At the transition-state theory on ωB97M-V//r²SCAN+rVV10 level, the reaction O-H* + SbBr3 → O-SbBr2* + HBr (first ligand exchange) on α-cristobalite SiO2(101) with 4.9 single silanols per nm² (1.63 nm² cell) (remark: r2SCAN+rVV10 missed its lab check on barriers; a higher saddle may lie on the way; the products lie above the transition state) shows a log10(k/s⁻¹) from the adsorbed state at 300 °C of 5.5 and a log10(k/s⁻¹) from the adsorbed state at 400 °C of 6.5.
According to HSE, a nearest-neighbor V_O–C_O pair in monoclinic hafnium dioxide (space group #14) (first O site 4-coordinate by Hf, mean 2.20 Å, second O site 3-coordinate by Hf, mean 2.08 Å, spin-only moments 0 μB (charge +2) and 1 μB (charge +1), charge +2 in a higher-lying local minimum) (remark: one charge is never the lowest (negative U); a lower electronic state was found; the host also self-traps holes; such energies were too low in their lab check) has a vertical photoluminescence energy for hole capture at charge +1 of 0.38 eV and a vertical photoionization energy for hole emission from charge state +2 of 5.14 eV.